Simulation summary

1. substitutional nitrogen impurity (N_O) in amorphous InGaZnO$_4$, O site, d(Ga–O) = 1.89, 1.89 Å and d(In–O) = 2.20 Å in the defect-free cell: HISS (remark: a learned potential made the glass; not checked against measurements, and a related check on crystals missed; one site in one model) V_O filling energy per ½N$_2$ (charge 0 vacant, -1 occupied, ε$_F$ at the CBM, negative if energy is released) -0.70 eV, V_O filling energy per ½N$_2$ (charge +2 vacant, -1 occupied, ε$_F$ at the CBM, negative if energy is released) -0.62 eV